Calculations on melt-quenched amorphous Si57C8H35 (density 2.213 g/cm³) with r2SCAN+rVV10 (remark: a learned potential made the glass; the alloy has partly unmixed; this method failed its lab check; its conductivities tend to be low) yield an Allen–Feldman (AF) thermal conductivity at T = 300 K of 0.592 W m⁻¹ K⁻¹ and a thermal diffusivity (300 K) of 0.310 mm²/s.

Calculations on melt-quenched amorphous 94.7SiO2·5.3B2O3 with r2SCAN+rVV10 (remark: a learned potential made the glass; this method failed its lab check; its conductivities tend to be low) yield an Allen–Feldman (AF) thermal conductivity at T = 300 K of 0.866 W m⁻¹ K⁻¹ and a thermal diffusivity (300 K) of 0.542 mm²/s.